Simulation summary

| Formula | Space group | Method | Bulk modulus K [GPa] |
|---|---|---|---|
| InScO3 | R32 | MACE-MPA-0 (machine-learned potential) | 160 |
| Li8H6O6BrCl | Pm | SevenNet-0 (machine-learned potential) | 18 |